Crystal & Case & Functional & Remark & Result \\
\hline
methylated amorphous SiO2 (a model of SiOCH), with 2.8 Si-CH3 and 1.4 OH per nm² & H2 adsorbed on a full inhibitor layer of (dimethylamino)dimethyl(octyl)silane (bound by SiMe2(nOct)(NMe2) + H* → SiC10H23* + C2H7N; 0.7 per nm²), 1.45 nm² cell & transition-state theory on ωB97M-V//r2SCAN+rVV10 & r2SCAN+rVV10 missed its lab check on layers' densities and losses; one patch of a glass that a learned potential made; the slab may have a lower form & 150 °C rate constant for desorption as the intact molecule, as log10(k/s⁻¹) 12.8; 250 °C rate constant for desorption as the intact molecule, as log10(k/s⁻¹) 12.8; 350 °C rate constant for desorption as the intact molecule, as log10(k/s⁻¹) 12.8; 450 °C rate constant for desorption as the intact molecule, as log10(k/s⁻¹) 12.8 \\
amorphous HfO2 with 6.7 OH per nm² & HfCl4 adsorbed on a full inhibitor layer of isopropanol (bound by iPrOH + OH* → C3H7O* + H2O; 5.0 per nm²), 1.19 nm² cell & transition-state theory on HSE06-D3(BJ)//r2SCAN+rVV10 & not checked against measurements; one patch of a glass that a learned potential made; with estimated vibrations & 150 °C rate constant for desorption as the intact molecule, as log10(k/s⁻¹) 10.9; 250 °C rate constant for desorption as the intact molecule, as log10(k/s⁻¹) 12.0; 350 °C rate constant for desorption as the intact molecule, as log10(k/s⁻¹) 12.7 \\
pristine Cu(111) & (cyclopentadienyl)tris(dimethylamido)hafnium adsorbed on a full inhibitor layer of butanoic acid (bound by nPrCOOH → C4H7O2* + ½ H2; 6.1 per nm²), 1.48 nm² supercell & transition-state theory on optB88-vdW//r2SCAN+rVV10 & not checked against measurements; with estimated vibrations & 150 °C rate constant for desorption as the intact molecule, as log10(k/s⁻¹) 11.5; 250 °C rate constant for desorption as the intact molecule, as log10(k/s⁻¹) 13.0 \\
clean (100) surface of TiN & Mo(CO)6 adsorbed on a full inhibitor layer of aniline (bound by aniline → C6H6N* + ½ H2; 4.5 per nm²), 1.78 nm² supercell & transition-state theory on optB88-vdW//r2SCAN+rVV10 & not checked against measurements; with estimated vibrations & 150 °C rate constant for desorption as the intact molecule, as log10(k/s⁻¹) 12.7 \\